r2SCAN0 run on Al2SnWO8 in Cm, neutral Al interstitial, 36-atom cell finished: calculated E_LUMO − E_HOMO = 2.067 eV, M_tot per cell = 1 μ_B, maximum site-projected spin moment = 0.285 μ_B
HSE06 hybrid DFT run on Si7Ge3Sn4 in P1, antimony-for-tin substitution (next to 1 Si and 3 Sn), 1 in 8 finished: calculated E_LUMO − E_HOMO = 0.000 eV
DFT (PBEsol) run on Sn2Ge13Si in P3m1, neutral silicon antisite on the germanium site (site 12 of 13), 48-atom cell finished: calculated E_LUMO − E_HOMO = 0.000 eV
HSE06 hybrid DFT run on Pb7SSe4Te2 in Fmm2, aluminum-for-lead substitution (site 3 of 7), 1 in 14 finished: calculated E_LUMO − E_HOMO = 0.000 eV
HSE06 hybrid DFT run on BaAgBi in P4/nmm, Cd substituting for Ag, 1 in 8 finished: calculated E_LUMO − E_HOMO = 0.000 eV
r2SCAN+rVV10 run on TlHg2AgS4 in I-42m, aluminum-for-mercury substitution, 1 in 8 finished: calculated E_LUMO − E_HOMO = 0.000 eV
HSE06 hybrid DFT run on CaO, germanium-for-oxygen substitution, 12.5% Ge finished: calculated E_LUMO − E_HOMO = 0.000 eV, M_tot per cell = 2 μ_B, maximum site-projected spin moment = 0.749 μ_B
DFT-LDA run on AlVSc2O6 in R3, nitrogen-for-oxygen substitution (site 2 of 2), 16.7% N finished: calculated E_LUMO − E_HOMO = 0.325 eV
HSE06 hybrid DFT run on Ga4In4Te7I in Cm, close pair finished: calculated E_LUMO − E_HOMO = 0.000 eV
DFT (PBEsol) run on B20 RuGe, iridium-for-ruthenium substitution, 1 in 16 finished: calculated E_LUMO − E_HOMO = 0.000 eV
LAK run on RuAl2 in Fddd, Pt substituting for Al, 1 in 16 finished: calculated E_LUMO − E_HOMO = 0.000 eV
DSH run on karrooite (Ti2MgO5) in Cmcm, zinc-for-titanium substitution, 1 in 12 finished: calculated E_LUMO − E_HOMO = 1.746 eV, M_tot per cell = 2 μ_B, maximum site-projected spin moment = 0.727 μ_B
HSE06 hybrid DFT run on Cu3Au-type SnPd3, antimony-for-palladium substitution, 1 in 24 finished: calculated E_LUMO − E_HOMO = 0.000 eV
HSE06 hybrid DFT run on Ga6In2N7As in P3m1, neutral indium vacancy (site 1 of 2), 48-atom cell (remark: doubtful: the moment doesn't fit the electron count, so bands are partly filled on this k-mesh) finished: calculated E_LUMO − E_HOMO = 0.000 eV, M_tot per cell = 2 μ_B, maximum site-projected spin moment = 0.499 μ_B
AK13 run on MnSc2TeO8 in Cmmm, neutral scandium vacancy, 24-atom cell finished: calculated E_LUMO − E_HOMO = 0.093 eV
SOGGA11 run on Pb4O7Br in P1, middle pair finished: calculated E_LUMO − E_HOMO = 0.000 eV